| compound | case | method | remark | result |
|---|---|---|---|---|
| H atom transfer from adsorbed CH<sub>3</sub>CCH<sub>2</sub> to the Si-terminated C54-TiSi<sub>2</sub>(111) surface, leaving CH<sub>3</sub>CCH* | - | optB88-vdW//rev-vdW-DF2 | not checked against measurements | reaction energy (each species adsorbed separately) -0.09 eV |
| step H<sub>2</sub>O* + Cl* → HCl* + OH* on TaSi<sub>2</sub>(10-12) with Si termination | - | optB88-vdW//rev-vdW-DF2 | not checked against measurements | reaction energy (each species adsorbed separately) 0.36 eV |
| the reaction cyclo[CH(SiI2)CHCHCHCH]* → (Cp)* + SiI2* on Si-terminated Mo3Si(110) | - | rev-vdW-DF2 | not checked against measurements | reaction energy (each species adsorbed separately) 0.25 eV |
| bare Rh(111) | reaction OMe* + H* → MeOH (ligand's removal by adsorbed hydrogen; following MeOH → OMe* + H*), 0.99 nm² cell | r²SCAN+rVV10 | not checked against measurements; r2SCAN+rVV10's magnetism here may be an artefact | reaction energy (to the separated products) 1.02 eV; reaction energy (to the adsorbed products, before desorption) 0.21 eV; desorption energy of the gaseous product 0.81 eV |
| (101)-oriented alpha-cristobalite SiO<sub>2</sub> with a silanol number of 4.9 OH/nm2 (all single silanols) | reaction O-GaMe2* + H → O-GaMe(CH2)* + H2 (hydrogen abstraction by a radical; following O-H* + GaMe3 → O-GaMe2* + CH4; the grafted Ga is bonded to one O and one OH of the surface), calculated in a cell of 1.63 square nanometers | rev-vdW-DF2//r²SCAN+rVV10 | not checked against measurements | reaction energy (from the separated reactants to the separated products) -0.16 eV; reaction energy (from the separated reactants to the adsorbed products, before desorption) -0.23 eV; desorption energy of the gaseous product 0.07 eV |
| the reaction CHOH* → HCO* + H* on Al-terminated Al3Ti(110) | - | RPBE//rev-vdW-DF2 | not checked against measurements | reaction energy (each species adsorbed separately) -0.47 eV |
| CH<sub>2</sub>C(O)CHC(C)O* + O* -> CH<sub>2</sub>C(O)CC(C)O* + OH* on Mo (321) | - | RPBE//rev-vdW-DF2 | not checked against measurements | reaction energy (each species adsorbed separately) 0.78 eV |
| a-HfO<sub>2</sub> slab with 6.7 surface OH per nm² | reaction [C2H3O2]* + HfCp2Me2 → Me* + [C2H3O2]Hf(C5H5)2Me* (HfCp2Me2 = bis(cyclopentadienyl)dimethylhafnium) at a full inhibitor layer of acetic acid (bound by AcOH + OH* → C2H3O2* + H2O; 6.7 per nm²), cell footprint 1.19 nm² | rev-vdW-DF2//r²SCAN+rVV10 | not checked against measurements; one patch of a glass that a learned potential made | reaction energy (from the separated reactants to the adsorbed products) 1.05 eV |